1. reaction SiH2ClBr(g) + e⁻ → SiHClBr⁺(g) + H(g) + 2e⁻: PBE0-D3(BJ)//ωB97X-D3(BJ) (remark: not checked against measurements) thermochemical threshold energy at 0 K 11.43 eV
2. gas-phase H⁺ formation via e⁻ + SiH → Si + H⁺ + 2e⁻: r2SCAN-D4//ωB97X-D3(BJ) (remark: not checked against measurements) thermochemical threshold energy at 0 K 16.61 eV
3. the gas-phase dissociative ionization e⁻ + CF3CF=CH2 → CF3⁺ + CH2=CF + 2 e⁻, parent molecule: 2,3,3,3-tetrafluoropropene: B2GP-PLYP-D3(BJ)//ωB97X-D3(BJ) (remark: this method's mean absolute error is over its lab check's limit) thermochemical threshold energy at 0 K 13.57 eV
4. the gas-phase dissociative electron attachment e⁻ + SiH3(OPh) → SiH3 + OPh⁻: PBE0-D3(BJ)//ωB97X-D3(BJ) (remark: not checked against measurements) thermochemical threshold energy at 0 K 1.55 eV
5. reaction SnCl2(NH3)(g) + e⁻ → SnCl(NH3)⁺(g) + Cl(g) + 2e⁻: B2GP-PLYP-D3(BJ)//ωB97X-D3(BJ) (remark: not checked against measurements) thermochemical threshold energy at 0 K 10.25 eV
6. H-loss channel forming AlH2⁻ in DEA to gaseous AlH3: ωB97M-V//ωB97X-D3(BJ) (remark: not checked against measurements) thermochemical threshold energy at 0 K 2.53 eV
7. the gas-phase dissociative ionization e⁻ + AlH3(C2H4) → AlH2(C2H4) + H⁺ + 2 e⁻: ωB97M-V//ωB97X-D3(BJ) (remark: not checked against measurements) thermochemical threshold energy at 0 K 16.31 eV
8. electron-induced dipolar dissociation of gaseous RhCl2(OH) into Cl⁻ and RhCl(OH)⁺: CCSD(T)//ωB97X-D3(BJ) (remark: not checked against measurements; some of this molecule's thresholds have a large triples correction; a ground state's spin is unsure) thermochemical threshold energy at 0 K 8.54 eV
9. the gas-phase dissociative electron attachment e⁻ + Ni(PF3)4 → Ni(PF3)3⁻ + PF3: ωB97M-V//ωB97X-D3(BJ) (remark: not checked against measurements) thermochemical threshold energy at 0 K -0.17 eV
10. capture of a free electron by vapor-phase Mo(CO)2(N2) with dissociation to Mo(CO)2⁻ + N2: PBE0-D3(BJ)//ωB97X-D3(BJ) (remark: not checked against measurements) thermochemical threshold energy at 0 K 0.11 eV
11. the gas-phase ion-pair formation e⁻ + TaO2Br → TaOBr⁺ + O⁻ + e⁻: PBE0-D3(BJ)//ωB97X-D3(BJ) (remark: not checked against measurements) thermochemical threshold energy at 0 K 13.27 eV
12. the gas-phase dissociative electron attachment e⁻ + MoO2H2 → MoO2H + H⁻: ωB97M-V//ωB97X-D3(BJ) (remark: not checked against measurements) thermochemical threshold energy at 0 K 2.21 eV
13. capture of a free electron by vapor-phase HfF(NH2) with dissociation to HfF⁻ + NH2: B2GP-PLYP-D3(BJ)//ωB97X-D3(BJ) (remark: not checked against measurements; the spin-orbit correction may lower a closed shell slightly too much) thermochemical threshold energy at 0 K 4.39 eV
14. gas-phase dissociative electron attachment e⁻ + Ni(EtCp)F → NiF⁻ + EtCp: ωB97M-V//ωB97X-D3(BJ) (remark: not checked against measurements; a ground state's spin is unsure; an electronic state is unsure) thermochemical threshold energy at 0 K 2.08 eV
15. the gas-phase ion-pair formation e⁻ + HfCpCl → HfCl⁺ + Cp⁻ + e⁻: CCSD(T)//ωB97X-D3(BJ) (remark: not checked against measurements; a ground state's spin is unsure) thermochemical threshold energy at 0 K 9.84 eV
16. gas-phase DEA reaction IrO2H2 + e⁻ → Ir(O)H2 + O⁻: ωB97M-V//ωB97X-D3(BJ) (remark: not checked against measurements; unsure, as CCSD(T) disagrees) thermochemical threshold energy at 0 K 3.09 eV
17. the gas-phase dissociative ionization e⁻ + WCpH → WCp⁺ + H + 2 e⁻: PBE0-D3(BJ)//ωB97X-D3(BJ) (remark: not checked against measurements; a ground state's spin is unsure) thermochemical threshold energy at 0 K 9.66 eV
18. the gas-phase dissociative electron attachment e⁻ + GeMe(OMe) → GeMe + OCH3⁻: B2GP-PLYP-D3(BJ)//ωB97X-D3(BJ) (remark: not checked against measurements) thermochemical threshold energy at 0 K 2.42 eV
19. electron-induced dipolar dissociation of gaseous GeHBr3 into Br⁻ and GeHBr2⁺: r2SCAN-D4//ωB97X-D3(BJ) (remark: not checked against measurements) thermochemical threshold energy at 0 K 7.93 eV
20. the gas-phase dissociative electron attachment e⁻ + Zn(allyl)Cl → ZnCl + allyl⁻: PBE0-D3(BJ)//ωB97X-D3(BJ) (remark: not checked against measurements) thermochemical threshold energy at 0 K 1.95 eV
21. H-loss channel forming GaHCl⁻ in DEA to gaseous GaH2Cl: PBE0-D3(BJ)//ωB97X-D3(BJ) (remark: not checked against measurements) thermochemical threshold energy at 0 K 1.29 eV
22. the gas-phase ion-pair formation e⁻ + Se(OH) → Se⁺ + OH⁻ + e⁻: r2SCAN-D4//ωB97X-D3(BJ) (remark: not checked against measurements) thermochemical threshold energy at 0 K 11.02 eV
23. capture of a free electron by vapor-phase La(SH)2 with dissociation to La(SH)⁻ + SH: CCSD(T)//ωB97X-D3(BJ) (remark: not checked against measurements) thermochemical threshold energy at 0 K 2.72 eV
24. capture of a free electron by vapor-phase TiF3(NH2) with dissociation to TiF3⁻ + NH2: CCSD(T)//ωB97X-D3(BJ) (remark: not checked against measurements; spin-contaminated) thermochemical threshold energy at 0 K 2.64 eV